Computed values

When Ge substituting for Sn in Ag2MnSnS4 (I-4) (1 in 4) is calculated with GW (G₀W₀@r²SCAN), the computed maximum bandgap in the neighbourhood of the Fermi energy is 1.522 eV and the computed highest occupied to lowest unoccupied eigenvalue gap is 1.522 eV. In experiments on undoped Ag2MnSnS4 (monoclinic), the band gap is 2.0 eV.
We ran SevenNet-0 (machine-learned potential) on Pd3Ni3Ge2Si (P-62m) (remark: doubtful: it relaxed to a cell whose proportions differ from the given one's by over 8%) and found that its VRH shear modulus G is 40.90 GPa, its Hill Young's modulus EH is 113.5 GPa, its single-crystal elastic constant C11 is 218.4 GPa, its single-crystal elastic constant C12 is 138.8 GPa, its single-crystal elastic constant C13 is 145.1 GPa and its single-crystal elastic constant C33 is 209.6 GPa.
We ran vdW-DF-C09 on LaFeCoB2 (I-4m2) and found that its near-Fermi-level density of states (DOS, window half-width ≈ 0.2 eV) is 0.433 states/eV per atom.
When FeCo3N4 (P-43m) is calculated with PET-OMat-S (machine-learned potential) (remark: doubtful: the cell and its end members may not have kept one structure), the energy relative to the composition-weighted average of CoN and FeN in their F-43m forms is -11.37 meV per atom.
When aluminum replacing indium (12-fold site) in Ca3In4Ge2 (P31m) (1/12 substitution) is calculated with rev-vdW-DF2, the near-Fermi-level density of states (DOS, window half-width ≈ 0.4 eV) is 0.370 states/eV per atom.
When the (110) surface of KBaHgSb (F-43m) (8.7 Å film) is calculated with HSE, the computed energy band gap is 0.77 eV.
We ran DFT-LDA on WRu3Al2 (P4/mmm) and found that its computed energy band gap is 0.00 eV.
When silver replacing gold in Sr2AuGa4Ge3 (P-4m2) (1/4 substitution) is calculated with GGA-PBEsol, the near-Fermi-level density of states (DOS, window half-width ≈ 0.4 eV) is 0.318 states/eV per atom.
We ran SCAN+rVV10 on a (100) film of Cd3Zn2S5 (about 8 Å thick ({110} on the underlying cubic axes)) and found that its VBM depth below vacuum is 6.28 eV.
When Zn substituting for In (9-fold site) in Y3PtIn5 (P31m) (1 in 15) is calculated with PET-OMat-S (machine-learned potential), the substitution energy E_sub is 0.10 eV.
When Ga2Al5N7 (R3m) is calculated with MACE-MPA-0+D3(BJ) (machine-learned potential), the single-crystal elastic constant C44 is 97.76 GPa, the Poisson's ratio (Voigt–Reuss–Hill average) is 0.260 and the empirical-model Hv is 16.97 GPa.
We ran AM05 on a neutral strontium antisite on the cesium site in Cs2SrMgBi2 (P-4m2) (24-atom simulation cell) (remark: doubtful) and found that its total magnetization of the cell is 0.110 μB and its largest single-site spin moment (m_max) is 0.006 μB.
We ran r²SCAN+rVV10 on vanadium replacing chromium in RbGaCr2O8 (C2/m) (1/6 substitution) and found that its total magnetization of the cell is 1 μB and its largest single-site spin moment (m_max) is 0.397 μB.
When Se substituting for O (site 2 of 2) in ScAlO3 perovskite (Pnma) (1 in 24) is calculated with MACE-MPA-0 (machine-learned potential), the substitution energy E_sub is 7.36 eV.
We ran r²SCAN+D3(BJ) on phosphorus replacing selenium in Hf2SnS5Se (P3m1) (1/4 substitution) and found that its substitution energy E_sub is 2.48 eV.
We ran PET-OMAD-S (machine-learned potential) on a neutral titanium monovacancy (site 3 of 7) in WTi7Si5Ge3 (Pm) (supercell size: 32 atoms, reference: pure elements) and found that its formation energy is 1.85 eV.